## interstitial H in the HfO2/Ge(001) interface region, 2.3 Å into the Ge from interface 2 (lower Ge(001) face against HfO2), q=+1 bonding 2 Ge, q=-1 bonding 1 Ge
TASK results
remark: one site in one model; its depth differs with its charge; the same calculation in HSE06 missed its lab check
spacing of the (q/q−1) and (q+1/q) charge transition levels, U_eff = ε(q/q−1) − ε(q+1/q), at q = 0: -1.86 eV

## an O vacancy near the interface of Al2O3 on In-terminated InAs(001), 3.2 Å into the amorphous Al2O3 from interface 2, the lower cation-terminated (001) face of InAs against Al2O3, at a site bonded to 3 Al
DFT-HSE06 results
remark: one site in one model; includes a wider rearrangement of the stack; a nearby site is lower; a lower state of another sort isn't counted; a lower structure may be missing; this method missed its lab check
spacing of the (q/q−1) and (q+1/q) charge transition levels, U_eff = ε(q/q−1) − ε(q+1/q), at q = +1: -2.81 eV

## O vacancy near the interface of amorphous SiO2 on single-layer MoS2, site in the amorphous SiO2 film, 4.1 Å off interface 1, CN = 2 (Si)
HISS results
remark: one site in one model; includes a wider rearrangement of the stack; the same calculation in HSE06 missed its lab check
spacing of the (q/q−1) and (q+1/q) charge transition levels, U_eff = ε(q/q−1) − ε(q+1/q), at q = +1: -2.76 eV

## interstitial hydrogen close to the interface of o-Hf0.5Zr0.5O2(100) with amorphous Al2O3, depth 0.2 Å in o-Hf0.5Zr0.5O2 (from interface 2), 1 O neighbours at q = +1, 1 Al neighbours at q = -1
HISS results
remark: one site in one model; the H stays a proton, with its electrons on the stack's own atoms; its depth differs with its charge; the same calculation in HSE06 missed its lab check
spacing of the (q/q−1) and (q+1/q) charge transition levels, U_eff = ε(q/q−1) − ε(q+1/q), at q = 0: -2.53 eV